Simulation summary

Task: estimate the DFT-PBEsol result for diffusion of the pair of substitutional Ag and a vacancy on Al sites along the Σ5 (310)[001] symmetric tilt grain boundary in L12 Al3Sc (remark: not checked against measurements).
Answer: segregation energy of the defect from the Al3Sc lattice interior (negative = trapped at the boundary) -1.49 eV

Task: estimate the DFT-r2SCAN result for diffusion of the pair of substitutional S and a vacancy on Al sites along the coincidence interface of Al3Sc(111) with O-terminated α-quartz SiO2(0001) (3:4 lattice match, 30° rotation, strains of 1.7% and 1.7% in SiO2) (remark: this method missed its lab check; an idealized interface; a lower structure may exist).
Answer: segregation energy of the defect from the Al3Sc lattice interior (negative = trapped at the boundary) -4.16 eV